Calculations on Li1 Mg1 Pd9 W1 [#139] with HSE06 hybrid DFT yield a DOS near E_F (about ±0.4 eV) of 0.469 states/eV per atom and a mixing energy relative to Mg2WPd9 and Li2WPd9 in the P4/mmm structure of 3.511 meV per atom.